* O atom loss from gaseous TiOI2 to form TiI2: CCSD(T)//ωB97X-D3(BJ) (remark: not checked against measurements; some of this molecule's thresholds have a large triples correction) BDE at 0 K 6.79 eV
* Si0.5Ge0.5(100)-2×1 with 1 ML of H (one on every dimer atom), O atom (bonded to 2 Si of the surface) of reacted N2O (split into N2 (with no bond to the surface) and O (on Si)), surface coverage 0.82 nm⁻²: r²SCAN ΔSCF on r²SCAN+rVV10 geometries (remark: one random arrangement of the alloy; other products may be lower) EB(O 1s) (adsorbate-free surface E_vac = 0, calibrated to one experimental line) 535.86 eV
* amorphous InGaZnO4 with a low mass density of 5.24 g cm⁻³, O atom (neighbours Ga at 1.89 Å (which has 4 O), Zn at 2.05 Å (4 O), In at 2.15 Å (5 O), In at 2.33 Å (4 O); 3.13 Å from the defect) at an O vacancy (charge +1; the missing O was bonded to 2 In and 2 Zn; nearest metals In at 1.8 Å, In at 2.1 Å, Zn at 2.2 Å, Zn at 2.3 Å and Ga at 3.4 Å): HSE06 on r²SCAN geometries (remark: not checked against measurements; a learned potential made the glass; this form is never the stable one in HSE06) one-third of the trace of the ¹⁷O hyperfine tensor -37.4 MHz, smallest-magnitude ¹⁷O A-tensor principal component -28.1 MHz, principal value of A(¹⁷O) with the second-largest magnitude -28.2 MHz, ¹⁷O hyperfine coupling Azz (largest-magnitude principal value) -55.9 MHz
* NbCl5 on clean anatase TiO2(101), molecular adsorption, coverage 0.86 nm⁻²: rev-vdW-DF2//r²SCAN+rVV10 (remark: not checked against measurements; at best metastable, as a reacted form is lower in r2SCAN+rVV10) adsorption energy, negative when adsorption is favourable -1.64 eV
* amorphous In-Ga-Zn oxide (In:Ga:Zn = 10:1:1), O atom (bonded to 3 In and 1 Ga; 2.68 Å from the defect) at interstitial H (charge +1; as a hydroxyl; nearest metals In at 2.5 Å, In at 2.6 Å, In at 2.7 Å, In at 2.9 Å and In at 3.1 Å): LAK on r²SCAN geometries (remark: such values missed their lab check; a learned potential made the glass; includes a lasting rearrangement of the glass) nuclear quadrupole coupling constant C_Q of ¹⁷O -2.03 MHz
* α-germanium, Cu_i center, μi = μi(pure element) for every species: rev-vdW-DF2 with HSE06 band edges (remark: an unsure finite-size correction; a lower state may be missing; not checked against measurements) ΔHf (EF = E_VBM + Eg/2) 1.84 eV, lowest-formation-energy charge state at midgap 1 e
* CCHCHCHCCHC adsorbed on Rh(111): rev-vdW-DF2 d(C_ads–Rh_surf), shortest 1.94 angstrom, longest C-C bond length in the adsorbate 1.45 angstrom
* hexagonal titanium (space group #194), dissolved Ag: RPBE on r²SCAN geometries (remark: the same calculation in r2SCAN missed its lab check on differences between solutes) equilibrium activation enthalpy of vacancy-assisted diffusion, with its most stable site as the zero of energy 2.60 eV
* an isolated pair of neutral Ni and Tl atoms, lowest electronic state found, relative to the separate atoms: scalar-relativistic ωB97M-V (remark: not checked against measurements) interaction energy at a separation of 0.8 Å 479.7 eV, interaction energy at a separation of 0.9 Å 295.1 eV
* dissociative (e,2e) reaction of gas-phase TaClBr4 leading to neutral TaBr4 and the Cl⁺ ion: ωB97M-V//ωB97X-D3(BJ) (remark: not checked against measurements) reaction threshold energy from thermochemistry at 0 K 16.39 eV
* W_6 on clean Si(100)-p(2×2) with buckled dimers, lowest-energy geometry found, no chemical reaction with the support: r²SCAN+rVV10 (remark: this method missed its lab check; an atom lies within the surface; rests on an intact structure that is metastable against reacting with the surface) formation energy per atom with respect to bulk metal 1.77 eV, average binding energy per atom of the supported cluster, free-atom reference (positive = bound) 6.59 eV, binding energy relative to separate adsorbed clusters of 4 and 2 atoms (positive if bound) 1.91 eV, binding energy relative to separate adsorbed clusters of 3 and 3 atoms (positive if bound) 2.79 eV
* gas-phase reaction SiH2(NMe2)2 + HF → SiH2F(NMe2) + HNMe2: ωB97M-V//PBE0-D3(BJ) (remark: not checked against measurements; the barrier from the reactants' complex may be much higher) one-step activation enthalpy at 298 K relative to the separated reactants 0.6 kJ mol⁻¹, GTS − ΣG(separated reactants) at 298 K and 1 bar, one step 47 kJ mol⁻¹, GTS − ΣG(separated reactants) at 500 K and 1 bar, one step 79 kJ mol⁻¹, GTS − ΣG(separated reactants) at 700 K and 1 bar, one step 111 kJ mol⁻¹
* adsorbed SiHI3 on Si-terminated tetragonal WSi2(112): r²SCAN+rVV10//rev-vdW-DF2 (remark: the same calculation in rev-vdW-DF2 missed its lab check; a pose with a barely broken bond is lower; some starts fell apart, so it may be short-lived) surface binding energy of the adsorbate, Eb (negative if bound) -0.73 eV, ΔE_form with HI, SiH4 and H2 gases as the energy reference -2.83 eV
* bare W(100), one impact of a neutral 25 eV He atom, incident along the normal, on a line that passes 1.27 Å from W at the top and 1.01 Å from W 1.5 Å below the top, slab at 0 K, at the moment of the greatest force on the projectile: RPBE on r²SCAN geometries (remark: not checked against measurements; one trajectory, not a mean) potential energy relative to the slab at rest and the projectile at infinity 24.31 eV
* Si2Cl6/m-ZrO2(-111) adsorption system, fluorinated surface with 18.0 fluorine atoms/nm², molecular adsorption, coverage 0.75 nm⁻²: rev-vdW-DF2//r²SCAN+rVV10 (remark: not checked against measurements; the surface is metastable, as it has a lower form) adsorption energy, negative when adsorption is favourable -0.42 eV
* bare Ru(0001), C atom (in C2H5; bonded to 2 H and C, and to 3 Ru of the surface) of the adsorbed product of the step ZnEt2 → ZnEt* + Et*, coverage 0.99 per nm²: r²SCAN ΔSCF on r²SCAN+rVV10 geometries (remark: not checked against measurements; the product may have lower forms) C 1s XPS chemical shift from C bound to 3 H and one C in gas-phase Zn(C2H5)2, with the work function of the surface before adsorption added -0.96 eV, initial-state part of the C 1s shift (relative to C bonded to 3 H and C in gaseous ZnEt2, after adding the adsorbate-free surface's work function) 2.78 eV, final-state (screening) part of the C 1s shift (relative to C bonded to 3 H and C in gaseous ZnEt2, after adding the adsorbate-free surface's work function) -3.74 eV